- monoclinic As1 Br1 S1 (No. 11), two-dimensional (2D) nanosheet, 3 layers: DFT (LDA) ionization potential 6.33 eV
- K2NiF4-type Ca2SiO4 (I4/mmm), Pd substituting for Ca, 1 in 10: DFT-PBEsol net spin moment of the cell 2 μB, largest spin moment on one atom 1.100 μB
- Sc3In2Se6 (C2/m), (010) surface, 5.8 Å film: hybrid DFT (HSE06) work function 5.23 eV
- tetragonal ordered Sn0.2Ge0.8 (No. 88), substitutional In impurity at the Sn site, 1 in 6: DFT (r2SCAN) density of states within about 0.4 eV of the Fermi level 0.148 states/eV per atom
- Co2 Fe1 Pt1, (100) slab, about 7 Å thick: DFT-PBEsol calculated band gap 0.00 eV
- (110)-oriented tetragonal Au2 Ba1 Si1 surface (No. 141), 5.6 Å film: hybrid DFT (HSE06) work function 3.70 eV
- (100)-oriented tetragonal Al1 Ba1 Cu1 Si2 surface (No. 119), 6.5 Å film: vdW-DF3-opt1 (remark: doubtful: it includes the strain energy of another functional's geometry) surface energy 0.98 J/m²
- orthorhombic ordered BaLaSb0.25As0.75 (No. 38): DFT (r2SCAN) bulk modulus 37 GPa
- tetragonal Co2 Cu1 Ti2 (No. 127): PET-OMat-S (machine-learned potential) lowest optical phonon at the zone centre (negative if imaginary) 58.61 cm⁻¹
- tetragonal Ba1 Bi2 Pd4 (No. 136), substitutional Sn impurity at the Bi site, 1 in 8: r2SCAN+rVV10+SOC (remark: doubtful: it includes the strain energy of another functional's geometry) substitution energy -0.48 eV
- rhombohedral ordered ZnSn0.5Ge0.5S3 (No. 146): HSE06+D3 calculated band gap 2.00 eV
- orthorhombic Co5 Ti6 (No. 65), neutral H interstitial, 33-atom cell, Ti-rich: DFT-PBEsol formation energy -0.47 eV
- monoclinic Ag2 La1 Sr3 Zn2 (No. 8): PET-MAD-S 1.6 (machine-learned potential) bulk modulus 33 GPa
- (11-20)-oriented trigonal Hg1 P1 Sb1 surface (No. 156), 9.6 Å film: hybrid DFT (HSE06) electron affinity 4.03 eV
- (101)-oriented tetragonal Ca1 Pb1 surface (No. 123), 11.2 Å film: MGGAC (remark: doubtful) density of states within about 0.2 eV of the Fermi level 0.518 states/eV per atom
- orthorhombic ordered Ga0.25Al0.75P0.5As0.5 (No. 38): hybrid DFT (HSE06) bulk modulus 82 GPa
- Ba4Co3NiGa8 (Cm): HISS density of states within about 0.4 eV of the Fermi level 0.496 states/eV per atom
- orthorhombic Cu2 O3 Sr1 (No. 65), substitutional Bi impurity at the Sr site, 1 in 6: DFT (LDA) density of states within about 0.4 eV of the Fermi level 0.318 states/eV per atom
- rhombohedral Mg2 Pb2 S5 Sn1 (No. 160): HISS calculated band gap 0.91 eV
- InGa6P2As5 (Imm2), Ge substituting for Ga (site 5 of 6), 1 in 12: DFT-PBEsol substitution energy 1.32 eV
- (110)-oriented tetragonal Al2 C1 S1 surface (No. 122), 10.6 Å film: r2SCAN+D3(BJ) ionization potential 5.34 eV
- hexagonal silver carbonate (Ag2CO3) (No. 174), substitutional Al impurity at the C site (site 1 of 3), 1 in 6: hybrid DFT (HSE06) (remark: doubtful: a missing or small moment may come from starting with too little spin, or none) calculated widest gap near the Fermi level 1.392 eV, calculated gap between filled and empty levels 0.000 eV [experiment: undoped Ag2CO3 (monoclinic, P21/m): band gap 2.5 eV]
- (0001)-oriented hexagonal Sn2 V1 surface (No. 181), 7.3 Å film: DFT-PBEsol density of states within about 0.2 eV of the Fermi level 1.163 states/eV per atom, spin polarisation near the Fermi level 38.26 %, largest spin moment on one atom 2.159 μB
- monoclinic Cl1 O2 Sb1 Sr1 (No. 11): r2SCAN+rVV10 formation energy -2.33 eV per atom